DFT results

## orthorhombic Ca3Cu4Ge4 (Immm, orthorhombic)
r2SCAN meta-GGA results
real relative permittivity (n² − k²) at 633 nm: 2.7
Im(ε) at 633 nm: 8.7

## cubic Rb2NaZnF6 (Fm-3m, cubic)
r2SCAN meta-GGA results
real relative permittivity (n² − k²) at 633 nm: 2.3
Im(ε) at 633 nm: 0.03

## tetragonal BaRh2Sn2 (P4/nmm, tetragonal)
r2SCAN meta-GGA results
real relative permittivity (n² − k²) at 633 nm: -3.0
Im(ε) at 633 nm: 15

## orthorhombic AgGe2SiP4 (Fmm2, orthorhombic)
r2SCAN meta-GGA results
real relative permittivity (n² − k²) at 633 nm: 11
Im(ε) at 633 nm: 8.1

## monoclinic Y4Rh4Ga (C2/m, monoclinic)
r2SCAN meta-GGA results
real relative permittivity (n² − k²) at 633 nm: -0.21
Im(ε) at 633 nm: 18

## cubic Rh2Cm2O7 (Fd-3m, cubic)
r2SCAN meta-GGA results
real relative permittivity (n² − k²) at 633 nm: 5.3
Im(ε) at 633 nm: 0.87

## monoclinic La2AuGa (P21/m, monoclinic)
r2SCAN meta-GGA results
real relative permittivity (n² − k²) at 633 nm: -3.5
Im(ε) at 633 nm: 18

## tetragonal Cr2Ni9Ge (P4/mmm, tetragonal)
r2SCAN meta-GGA results
real relative permittivity (n² − k²) at 633 nm: -11
Im(ε) at 633 nm: 31

## YPt2Ge2 (C2/m)
r2SCAN meta-GGA results
real relative permittivity (n² − k²) at 633 nm: -1.2
Im(ε) at 633 nm: 16

## tetragonal La4HfAs5 (I4, tetragonal)
r²SCAN+rVV10 results
real relative permittivity (n² − k²) at 633 nm: 10
Im(ε) at 633 nm: 9.8

## Ca4AlSi3 (Pmm2)
r2SCAN meta-GGA results
real relative permittivity (n² − k²) at 633 nm: 7.3
Im(ε) at 633 nm: 11

## Sc2MgZr4 (Cmmm)
r2SCAN meta-GGA results
real relative permittivity (n² − k²) at 633 nm: -2.9
Im(ε) at 633 nm: 20

## rhombohedral Y3Pd8In (R3m, rhombohedral)
r2SCAN meta-GGA results
real relative permittivity (n² − k²) at 633 nm: -1.2
Im(ε) at 633 nm: 24

## orthorhombic Mg2CuZn (Cmcm, orthorhombic)
r2SCAN meta-GGA results
real relative permittivity (n² − k²) at 633 nm: -30
Im(ε) at 633 nm: 19

## monoclinic CoSe5 (P2/m, monoclinic)
r2SCAN meta-GGA results
real relative permittivity (n² − k²) at 633 nm: 7.5
Im(ε) at 633 nm: 22

## cubic Co2FeSi (Fm-3m, cubic)
r2SCAN meta-GGA results
real relative permittivity (n² − k²) at 633 nm: 25
Im(ε) at 633 nm: 19